DFT results

AM05 gives the (11-20) surface of ZrWC2 (P-6m2) (9.1 Å film) a work function φ of 2.91 eV.

DFT (PBEsol) predicts that a (110) film of AuIn2 (about 9 Å thick) has a work function φ of 4.33 eV.